First-principles data

Formula & System & Functional & Remark & log10 of the ZPE-corrected forward rate constant in s⁻¹ at 125 °C & log10 of the ZPE-corrected forward rate constant in s⁻¹ at 400 °C \\
\hline
regular carbon-carbon bond close to the polar-face 4H-SiC/SiO2 interface in model 4 & 1.1 Å into the 4H-SiC from interface 1, the Si face, (0001), of 4H-SiC against SiO2, total charge +1, reaction: among the atoms of C-H-C, a step that breaks C-H and forms C-C and O-H & r2SCAN + transition-state theory with a kT/h prefactor & one path at one site in one model; a more direct path may be much lower; not checked against measurements & -5.6 & 2.2 \\